Formula	Method	Remark	Result
SrHfO3/KTaO3 heterojunction, strained to Sr0.5Pb0.5Hf0.5Sn0.5O3 (001)	a dielectric-dependent hybrid + spin-orbit coupling	-	ΔEv (SrHfO3 relative to KTaO3) -0.478 eV; calculated Eg(SrHfO3) 6.43 eV; calculated Eg(KTaO3) 3.59 eV
β-(Al0.375Ga0.625)2O3/β-Al0.75In0.25GaO3 heterojunction, strained to β-Ga2O3 (−201)	a dielectric-dependent hybrid + spin-orbit coupling	this method failed a lab check: barrier for holes	ΔEv (β-(Al0.375Ga0.625)2O3 relative to β-Al0.75In0.25GaO3) -0.159 eV
β-AlIn0.25Ga0.75O3/β-Al0.75Ga1.25O3 on β-Ga2O3(001)	a dielectric-dependent hybrid + spin-orbit coupling	this method failed a lab check: barrier for holes	ΔEv (β-AlIn0.25Ga0.75O3 relative to β-Al0.75Ga1.25O3) -0.0961 eV
β-Al1.5In0.5O3/β-Al0.75In0.25GaO3 on β-Al1.5In0.5O3(−201)	a dielectric-dependent hybrid + spin-orbit coupling	this method failed a lab check: barrier for holes	ΔEv (β-Al1.5In0.5O3 relative to β-Al0.75In0.25GaO3) -0.112 eV
La0.5Bi0.5Ga0.5Y0.5O3/KTaO3 heterojunction, strained to KTaO3 (001)	a dielectric-dependent hybrid + spin-orbit coupling	-	ΔEv (La0.5Bi0.5Ga0.5Y0.5O3 relative to KTaO3) 0.939 eV; calculated Eg(La0.5Bi0.5Ga0.5Y0.5O3) 3.93 eV; calculated Eg(KTaO3) 3.77 eV
β-Al0.75In0.25GaO3/β-Ga2O3 heterojunction, strained to β-Ga2O3 (−201)	a dielectric-dependent hybrid + spin-orbit coupling	this method failed a lab check: barrier for holes	ΔEv (β-Al0.75In0.25GaO3 relative to β-Ga2O3) 0.0667 eV
In0.3125Ga0.6875As0.3125Sb0.6875/In0.1875Al0.0625Ga0.75As0.125Sb0.875 heterojunction, strained to InAs (001)	HSE06 + spin-orbit coupling	-	ΔEv (In0.3125Ga0.6875As0.3125Sb0.6875 relative to In0.1875Al0.0625Ga0.75As0.125Sb0.875) -0.0814 eV; calculated Eg(In0.1875Al0.0625Ga0.75As0.125Sb0.875) 0.477 eV
β-Ga2O3/β-(Al0.375Ga0.625)2O3 heterojunction, strained to β-(Al0.375Ga0.625)2O3 (−201)	a dielectric-dependent hybrid + spin-orbit coupling	this method failed a lab check: barrier for holes	ΔEv (β-Ga2O3 relative to β-(Al0.375Ga0.625)2O3) 0.139 eV